Simulation summary

Within DFT-r2SCAN, a (101) slab of Ir2PdGa3 (P4/mmm) (11.2 Å thin film) is found to have a surface energy σ of 1.8 J/m^2.

Within BEEF-vdW, L10 NiFe (P4/mmm) is found to have a DOS within ~0.4 eV of E_F of 0.754 states/eV per atom, a spin polarisation near the Fermi level of -47.66 % and a maximum local spin moment of 2.655 μ_B. As measured, Fe0.5Ni0.5 (alloy, Fm-3m) has an ordered moment of 2.6 μB (for Fe, neutron diffraction and magnetometry).

KTlO (C2/m) was studied in HSEsol, where its calculated E_g^dir equals 2.508 eV.

A neutral Al vacancy (next to 8 Al, 2 Nb and 2 W) in NbWAl6 (C2/m) (24-atom supercell, elemental reference states) was studied in DFT-r2SCAN, where its formation enthalpy equals 0.7 eV.

PdAgO2 (P2/m) was studied in MACE-MPA-0 (machine-learned potential), where its Hill-averaged shear modulus G_H equals 22.88 GPa, its Young's modulus (Voigt–Reuss–Hill average) equals 63.06 GPa, its Voigt-Reuss-Hill Poisson ratio ν_VRH equals 0.378, its polycrystalline longitudinal sound velocity equals 3.970 km/s, its speed of sound (shear waves, polycrystal) equals 1.757 km/s and its θ_D^el equals 246.2 K.

Within GFN1-xTB (tight binding), CaPb4Te4Se (I4/m) is found to have a mixing enthalpy with respect to I4/m CaPb4Te5 and I4/m CaPb4Se5 of 21.35 meV atom⁻¹.

Within HSEsol, Zn3S2Te (Imm2) is found to have a calculated widest gap in the density of states around E_F of 1.970 eV and a calculated occupied-unoccupied gap of 1.970 eV.

Within DFT-r2SCAN, Ca3PdGe3 (Cmcm) is found to have a lattice parameter a of 4.265 Å, a lattice parameter b of 10.75 Å and a c-axis lattice parameter of 13.71 Å.